Li5B6C6 (P-31m)
functional: DFT-r2SCAN
heat of formation: -0.35 eV atom⁻¹